crystal  symmetry  method  result
Al2MoO6  I4_1/amd  r2SCAN  density 4.16 g/cm³; energy above competing phases 112 meV/atom; cohesive energy 5.98 eV/atom
B2 MnZn  -  r2SCAN  density 7.09 g/cm³; cohesive energy 2.46 eV/atom; states at Fermi level 0.375 per eV per atom
BaMg2In2N4  P4/m  r2SCAN  density 5.68 g/cm³; energy above competing phases 24 meV/atom; cohesive energy 3.85 eV/atom
LaFe2Ge2  I4/mmm  r2SCAN  density 7.18 g/cm³; energy above competing phases 43 meV/atom; cohesive energy 4.64 eV/atom; states at Fermi level 0.55 per eV per atom
Th5Pt4Cd  Pbam  r2SCAN  density 13.62 g/cm³; cohesive energy 6.36 eV/atom; states at Fermi level 0.743 per eV per atom
SrZn2MoN4  P3121  r2SCAN  density 5.65 g/cm³; energy above competing phases -22 meV/atom; cohesive energy 4.33 eV/atom
Sr2Gd2O5  P-3m1  r2SCAN  density 6.74 g/cm³; energy above competing phases 19 meV/atom; cohesive energy 6.24 eV/atom
Y6CrGe  Pmmn  r2SCAN  density 4.68 g/cm³; energy above competing phases 85 meV/atom; cohesive energy 4.23 eV/atom; states at Fermi level 0.77 per eV per atom
Li3Co2Pt7Ga4  P4/nmm  PBEsol  density 14.04 g/cm³; energy above competing phases 31 meV/atom; states at Fermi level 0.44 per eV per atom
SrMnN2  P2_1  r2SCAN  density 5.04 g/cm³; energy above competing phases 121 meV/atom; cohesive energy 4.37 eV/atom
Sc2TaN3  P6_3/mmc  r2SCAN  density 7.95 g/cm³; cohesive energy 7.04 eV/atom; states at Fermi level 0.049 per eV per atom
Mg2MoSe3  P1  r2SCAN+rVV10  density 5.14 g/cm³; energy above competing phases 284 meV/atom; cohesive energy 3.84 eV/atom